Computed values

| formula | symmetry | case | method | remark | result |
|---|---|---|---|---|---|
| KTaO3 | Pm-3m | (100) surface, cubic perovskite structure, 16.0 Å slab, with a stepped cut in a cell of 5.64 × 5.64 Å, for the O atom 2.02 Å below the outermost atom | r²SCAN | may depend on the slab's thickness | Bader charge -1.27 e; shortest O-Ta distance 1.963 Å |
| amorphous oxide of In and Zn in the atomic ratio 2:1 | - | O atom (neighbours Zn at 1.92 Å (which has 4 O), In at 2.05 Å (5 O), In at 2.07 Å (6 O); 3.07 Å from the defect) at interstitial H (charge -1; as H on metal; nearest metals In at 1.8 Å, In at 2.0 Å, Zn at 2.9 Å, Zn at 3.1 Å and In at 3.4 Å) | r2SCAN ΔSCF | not checked against measurements; a learned potential made the glass; usually not the lowest form at this charge; without the cell's charged background, about 0.2 eV higher per unit of positive charge | core-level O 1s binding-energy shift (relative to its element's mean in the defect-free film) -0.54 eV |
| H3O⁺-mediated W–O bond hydrolysis in WO2(OH)–OWO2OH (WO3 cluster model) in aqueous solution | - | 1 extra explicit H2O, 1 M etchant, hydrolysis | r2SCAN-D4/SMD//B3LYP-D4 | this method missed its lab check; rough, as its top isn't a saddle; the metal has fewer neighbors than in many solids, so may react far more easily than its film; the metal may hold too few waters; with so few waters the barrier may be far off; ωB97M-V's barriers on metals are below measured ones; forms with a further bridge, which can be much lower, were left out | Gibbs energy barrier at 25 °C (largest rise from the reactants or any minimum reached first) 46.3 kJ/mol; log10 of the Eyring rate per bond in s⁻¹ (25 °C, 1 mol/L of etchant) 4.7 |
| bare cubic TaN(100), distorted | - | surface N atom (bonded to H and Ta; 1.7 Å above the adsorbate-free surface's top heavy atom) beside reacted H2Se (split into HSe (on Ta) and H (on N)), coverage 0.65 per nm² | r2SCAN on r2SCAN+rVV10 geometries | the thin slab distorts; the surface is metastable, as it has a lower form; other products may be lower | Bader charge of N (ground state) -1.29 e; Bader charge of N (with the core hole, counting its charge) -1.21 e |
| reaction Co(iPr-amd)2(g) + 9/5 SiH(CH3)3(g) → Co(s) + 9/5 Si(CH3)3(N(C(CH3)(NCH(CH3)2))(CH(CH3)2))(g) + 2/5 HCN(g) + 6/5 CH4(g) | - | iPr-amd: N,N'-diisopropylacetamidinate | ωB97M(2) with measured sublimation enthalpies | the same calculation in ωB97M-V missed its lab check | reaction enthalpy at 298 K -1.55 eV |
| Si0.5Ge0.5(100) with Si–OH and Ge–H on every dimer, alternating between the two sides of the row | - | etch step (*Ge)2(*GeH)Si(OH) + HF(g) + HF(g) → (*Ge)(*GeH)SiF(OH) + *GeH + HF(g) (HF breaking the Si-Ge back bond, with a second HF as the proton's relay), site: Si, initial bonds: O 1.66 Å, Ge 2.39 Å, Ge 2.39 Å, Ge 2.46 Å, bond broken: 2.39 Å, cell area: 1.22 nm² | r2SCAN+rVV10 | not checked against measurements; a better way to the gas may need less; one random arrangement of the alloy | desorption energy of the gaseous product 0.38 eV |
| the aqueous cleavage of the Si-O bond of SiH3-OH by water (helped by H3PO4) | - | 3 further explicit waters, etchant at 1 mol/L, associative path | ωB97M-V/SMD//B3LYP-D4 | this method missed its lab check; in ωB97M-V/SMD it lies below a neighboring minimum, so is no barrier from that side | Gibbs energy of the first transition state relative to the separated reactants (Si-O forms and H transfer, 25 °C) 49.4 kJ/mol; Gibbs energy of the second transition state relative to the separated reactants (Si-O breaks and H transfer, 25 °C) 51.7 kJ/mol |
| interstitial hydrogen in amorphous InGaZnO4 | - | average over samples, Fermi energy at the conduction band bottom, with respect to ½H2 | r²SCAN | a learned potential made the glass; the activation energy is too high, to judge by measurements | lowest formation energy plus long-range migration barrier (charge +1) 0.05 eV |
| Cl_O in amorphous Ga-Zn oxide (Ga:Zn = 2:1) | - | at the oxygen site bound to gallium at 1.83 and 1.84 Å and to zinc at 2.02 Å before defect formation | DD-PBE0 | a learned potential made the glass; not checked against measurements; one site in one model; includes a lasting rearrangement of the glass | reaction energy of filling the O vacancy (negative if favourable) (from ½Cl2, charge 0 when empty and +1 when filled, Fermi level at the conduction band minimum) -1.21 eV; reaction energy of filling the O vacancy (negative if favourable) (from ½Cl2, charge +2 when empty and +1 when filled, Fermi level at the conduction band minimum) -3.75 eV |
| Si-I | - | Co in an interstitial position, charge 0, spin 1/2, about D3d symmetry, nucleus: Si with 4 Si at 2.36 Å, 5.88 Å from the atom with the most spin, mean of 2 alike | PBEsol on HSE06 geometries | not HSE06's ground state; another electronic state than HSE06's; not a gapped ground state in this method | net spin on the atom (in its Voronoi cell) -0.001 electrons |
| homogeneous gas reaction in which PtCl2(CO)2 oxidatively adds HF to afford PtHCl2F(CO)2 | - | - | PBE0-D3(BJ)//ωB97X-D3(BJ) | the same calculation in ωB97M-V missed its lab check on activation energies; a far lower saddle may exist | activation enthalpy at 298 K (from separated reactants, singlet path) 295.9 kJ/mol |
| bixbyite In2O3 | Ia-3 | vanadium (V, which isn't a vacancy) on In's site, charge 0, spin 1, on the In site with 6 O at a mean 2.19 Å, about C2 symmetry, nucleus: In with 6 O at 2.14 to 2.23 Å, 3.33 Å from the atom with the most spin, mean of 2 alike | PBEsol on HSE06 geometries | rough, as it's sensitive to the k-mesh; the isotropic part lacks core polarization | isotropic ¹¹⁵In hyperfine coupling a 55.5 MHz; axial ¹¹⁵In hyperfine coupling b (A∥ = a + 2b) 0.91 MHz |
| loss of one F atom from adsorbed IrF6 to the Ir(111) surface, leaving IrF5* and F*, at a C2H5 precoverage of 4.8 per nm² | - | simulation cell of 1.03 nm² in the surface plane | r2SCAN+rVV10//rev-vdW-DF2 | the same calculation in rev-vdW-DF2 missed its lab check on clean surfaces' barriers | activation barrier from the adsorbed reactant 0.72 eV; energy of the transition state relative to the gas-phase reactant -2.46 eV; energy of the transition state less that on the clean surface, both relative to the gas 0.29 eV |
| O-deficient site (V_O) with 2 F added, close to the a-La2O3/a-SiO2 interface | - | at a depth of 1.8 Å in amorphous La2O3 from interface 1 | r²SCAN | one site in one model; a lower electronic state wasn't relaxed; includes a wider rearrangement of the stack; not checked against measurements | binding energy (positive if bound) relative to 2 separate atoms of interstitial F 5.2 Å into the amorphous La2O3 (Fermi level at the CBM of amorphous La2O3) -0.07 eV |
| amorphous oxide of In and Zn in the atomic ratio 1:5 | - | Zn atom (bonded to 4 O and 1 H; to 4 O without the defect; 1.81 Å from the defect) at interstitial H (charge -1; as H on metal; nearest metals In at 1.8 Å, Zn at 1.8 Å, Zn at 2.8 Å, Zn at 2.9 Å and Zn at 3.0 Å) | HSE06 on r2SCAN geometries | such values missed their lab check; a learned potential made the glass; usually not the lowest form at this charge; the sign means little, as η is near 1 | quadrupole coupling C_Q of ⁶⁷Zn -23.5 MHz |
| the reaction SiH3N(CH3)2* → SiH2N(CH3)2* + H* on Si-terminated tetragonal MoSi2(112) precovered with 3.6 (Cp) per nm² | - | 1.65 nm² cell | optB88-vdW//rev-vdW-DF2 | the same calculation in rev-vdW-DF2 missed its lab check on clean surfaces' barriers; the layer rearranges into a higher form than its reference, and a lower one may exist; the search may have missed a lower arrangement of the layer; it binds differently on the clean surface; the clean surface's cell may differ in width | energy of the transition state less that on the clean surface, both relative to the gas 1.51 eV |
| bare Ru(0001) surface | - | band of the antisymmetric Co-C stretch of CH bonded to two C and Co (one mode per cell) at the reacting site after the step CoCp(CO)2 → Co(C5H5)(CO)* + CO*, lateral cell size 1.0 nm² | GGA-PBEsol | not checked against measurements; the product may have lower forms | infrared intensity (per cell, field normal to the surface) 0.0 km/mol |
| CH3CH2I* on Mo(110) with C5H5 preadsorbed at 2.3 nm⁻² | - | simulation cell of 1.75 nm² in the surface plane | r2SCAN+rVV10//rev-vdW-DF2 | the same calculation in rev-vdW-DF2 missed its lab check on clean surfaces | adsorption energy (negative if bound) -1.43 eV |
| amorphous oxide of In and Zn in the atomic ratio 5:1 | - | O atom (bonded to 3 In; 3.09 Å from the defect) at interstitial H (charge -1; as H on metal; nearest metals Zn at 1.7 Å, In at 2.2 Å, In at 2.4 Å, Zn at 3.1 Å and In at 3.1 Å) | r²SCAN | not checked against measurements; a learned potential made the glass; usually not the lowest form at this charge; includes a lasting rearrangement of the glass; without the cell's charged background, about 0.2 eV higher per unit of positive charge; with the core hole its sign may differ | initial-state O 1s binding-energy shift (relative to its element's mean in the defect-free film) 0.06 eV; initial-state O 1s binding-energy shift (relative to the same atom without the defect) 0.08 eV |
| MnCl2(10-14) | - | reaction Mn* + 2 Cl* + 2 C2H6(g) → Mn vacancy + Mn(C2H5)2(g) + 2 HCl(g) at a top Mn atom (originally bonded to 5 Cl), lateral cell area of 1.58 nm² | RPBE//r2SCAN+rVV10 | r2SCAN+rVV10 missed its lab check on which materials etch | overall reaction energy per atom removed 5.59 eV |
| chlorine-on-oxygen substitutional defect in amorphous indium-gallium-zinc oxide (In:Ga:Zn molar ratio of 1:4:1) | - | at an O site with original bond lengths of 1.85, 1.90 and 2.13 Å (Ga–O) and 2.20 Å (Zn–O) | HSE | a learned potential made the glass; not checked against measurements; one site in one model | Fermi level, counted upwards from the conduction band minimum, at which the ion takes two electrons and parts into a neutral O vacancy and a distant ion (charge +1) 0.04 eV |
| initially clean MgO(100) with 5.7 nm⁻² O exchanged for S | - | lateral cell area of 1.41 nm² | r2SCAN+rVV10 | a rebuilt layer, which a real surface needn't reach; from a provisional projection | mean ICOHP of the intact back bonds to O before the modification (surface Mg bonded to 1 S of the added atoms) -1.37 eV; mean ICOHP of the intact back bonds to O after the modification (surface Mg bonded to 1 S of the added atoms) -1.37 eV |
| low-k organosilicate glass (SiCOH) with a 1:1 CH3:Si ratio (Si22C22O33H66 supercell) | - | reaction Si-CH3 + CH3OH → Si-OCH3 + CH4 of one molecule with one Si-CH3 bond, molecule in place before attack on Si with 2 O and 2 C ligands, at one bond of length 1.85 Å selected for a low TS, leaving C attached to 3 H and 1 Si at 111°, 111° and 112° relative to the bond | r2SCAN+rVV10 | the glass is a bond-switching model | distance from the attacked Si to the leaving C 1.85 Å; distance from the attacked Si to the molecule's O 4.14 Å; distance from the molecule's O to the transferred H 0.97 Å; distance from the leaving C to the transferred H 3.50 Å |
| polar orthorhombic Hf0.5Zr0.5O2 doped with 3.12% Ca (cation-site basis) with both compensating (1.56%) and uncompensated (1.56%) vacancies on the O sites | - | zero stress, one Zr16Hf15CaO62 special quasirandom structure (SQS) | r2SCAN+rVV10 | - | mean Born effective charge of Ca 2.53 e; mean Born effective charge of Hf 5.26 e; mean Born effective charge of Zr 5.17 e; mean Born effective charge of O -2.65 e |